Simulation summary

HfSnSSe3 (P3m1) by SevenNet-l3i5+D3(BJ) (machine-learned potential) => frequency of the lowest Γ-point optical mode (negative values denote imaginary frequencies) 23.20 cm-1
Tl2InGaSe4 (I-42m) by DFT (PBEsol) (remark: doubtful: the gap is so narrow that the bands may be inverted) => harmonic average of the effective mass of holes over crystal directions 0.429 m_0